{"formula": "Mo6Fe11C5", "sg": "C2/m", "xc": "r2SCAN", "electron occupation of the 4d subshell per molybdenum atom": 5.2, "centre of gravity of the occupied Mo 4d states with respect to the Fermi energy [eV]": -3.25, "electron occupation of the 3d subshell per iron atom": 6.6, "centre of gravity of the occupied Fe 3d states with respect to the Fermi energy [eV]": -2.94, "electron occupation of the 2p subshell per carbon atom": 3.4, "centre of gravity of the occupied C 2p states with respect to the Fermi energy [eV]": -5.28}
{"formula": "ReBrCl3", "sg": "C2/m", "xc": "r2SCAN+rVV10", "electron occupation of the 5d subshell per rhenium atom": 5.2, "occupied Re 5d band center relative to the valence band maximum [eV]": -3.46, "electron occupation of the 4p subshell per bromine atom": 5.1, "occupied Br 4p band center relative to the valence band maximum [eV]": -3.12, "electron occupation of the 3p subshell per chlorine atom": 5.3, "occupied Cl 3p band center relative to the valence band maximum [eV]": -3.27}
{"formula": "Rb2TeS4", "sg": "C2/m", "xc": "r2SCAN+rVV10", "electron occupation of the 3p subshell per sulfur atom": 4.5, "occupied S 3p band center relative to the valence band maximum [eV]": -2.96}
{"formula": "LiSr3BiO6", "sg": "C2/c", "xc": "r2SCAN", "electron occupation of the 6s subshell per bismuth atom": 0.9, "occupied Bi 6s band center relative to the valence band maximum [eV]": -8.04, "electron occupation of the 6p subshell per bismuth atom": 1.1, "occupied Bi 6p band center relative to the valence band maximum [eV]": -3.38, "electron occupation of the 2p subshell per oxygen atom": 5.2, "occupied O 2p band center relative to the valence band maximum [eV]": -1.30}